| formula | system | method | remark | harmonic vibrational frequency [1/cm] |
|---|---|---|---|---|
| pristine Si(001)(2×1) | band of the Ge-Si stretch of SiH3 bonded to Ge (mixed with the motion of the slab's own bonds; one mode per cell) at the reacting site after the step SiH4(g) → SiH3* + H* (at neighbouring atoms of two dimers in one row (bare Ge and bare Ge)), simulation cell of 2.4 nm² | rev-vdW-DF2 | the product may have lower forms | 338 |